First-principles data

ordered Ta0.875Nb0.125 [#139], (100) surface, 4.6 Å thick film by vdW-DF2 -> electron work function 4.80 eV